DFT results

* Nb4AlC2 [Cmcm], Cd-on-Al substitution (CdAl), 1 in every 4 substituted: optB88-vdW density of states within about 0.4 eV of the Fermi level 0.445 states/eV per atom
* Fe3PdPt3Ni2 [Cm]: optB88-vdW density of states within about 0.4 eV of the Fermi level 0.923 states/eV per atom, spin polarisation near the Fermi level -45.22 %, largest spin moment on one atom 3.093 μB
* HfPt6Ag [P4/mmm]: HSE06 density of states within about 0.4 eV of the Fermi level 0.633 states/eV per atom
* Sc2ZrAl5 [I4/mmm], neutral interstitial Zr (Zr_i), calculated in a cell of 32 atoms: PBEsol (remark: doubtful: it relaxed to a cell whose proportions differ from the given one's by over 8%) density of states within about 0.4 eV of the Fermi level 0.566 states/eV per atom
* CuNi5Sb2 [I4/mmm]: SG4 density of states within about 0.4 eV of the Fermi level 0.767 states/eV per atom, energy of mixing from Ni3Sb and Cu3Sb in the Pm-3m structure 11.51 meV/atom
* YbPdCu4 [F-43m], Pt-on-Cu substitution (PtCu), 1 in every 16 substituted: PBEsol density of states within about 0.4 eV of the Fermi level 2.410 states/eV per atom
* B2 PdMg: optB88-vdW density of states within about 0.4 eV of the Fermi level 0.372 states/eV per atom
* TiCu5 [F-43m], neutral Ti vacancy (VTi), calculated in a cell of 24 atoms: LDA (remark: doubtful: the average over energy may be far from the value at the Fermi level itself, and can even change the other way) density of states within about 0.4 eV of the Fermi level 0.595 states/eV per atom